crystal & system & theory & remark & XPS chemical shift of Ga 2p3/2 from the substrate component [eV] & Ga 2p3/2 CLS in the initial-state approximation, relative to the substrate peak [eV] & Ga 2p3/2 XPS shift due to final-state effects, measured from the substrate's own peak [eV] \\
\hline
clean (010) surface of β-Ga₂O₃ & surface Ga atom (bonded to 5 O, and to O of the adsorbate; 1.6 Å below the adsorbate-free surface's top heavy atom) beside intact adsorbed HCOOH, surface coverage 0.73 nm⁻² & r2SCAN ΔSCF on r2SCAN+rVV10 geometries & its lab check passed, but had no case like this; the surface is metastable, as it has a lower form; at best metastable, as a reacted form is lower; a bond of the surface opens & 0.06 & -0.03 & 0.09 \\